Computed values

rev-vdW-DF2//r²SCAN+rVV10 gives the reaction Ir(acac)* → Ir(acac)(g) at the added Ir atom (originally bonded to 3 Ir) on adatom-bearing Ir(111) (1.59 nm² cell) (remark: not checked against measurements) an E_des(etch product) of 5.28 eV. RPBE//r²SCAN+rVV10 gives the removal of one surface atom as Ti(g) on TiN(100) surface carrying 11.2 adsorbed oxygen atoms per nm², with no adsorbates beforehand (0.71 nm² cell) (remark: not checked against measurements; a rebuilt layer, which a real surface needn't reach; an upper bound; the slab may be too thin) a ΔE_removal at the most favorable site found, with any ligands drawn from the surface of 11.97 eV.